DFT results

- 3C-SiC (F-43m), Pd on Si's site, charge +2: r2SCAN + T-matrix (remark: not checked against measurements; the defect's scattering is probably a little low; a charged defect's resonance can depend on the cell's size) minimum resonant phonon-scattering frequency, sharp or broad, from the phase shifts δ(ω) 4.4 THz